According to r²SCAN+rVV10, P42/nmc-phase ZrO₂ whose cation sites are 12.5% Ga and whose O sites are 3.12% vacant, the vacancies compensating the dopant (ε_xx = ε_yy = 0% referred to the polar phase's (111) plane, this phase's own lowest-energy orientation, one SQS realization, Zr₂₈Ga₄O₆₂) (remark: the tetragonal cell is distorted, and is tetragonal only on average) has a mean Born dynamical charge of Ga of 3.28 e, a mean Born dynamical charge of Zr of 5.33 e and a mean Born dynamical charge of O of -2.62 e.